Simulation summary

LiPtGa2 (Fm-3m) by PBEsol → K$_0$ 120 GPa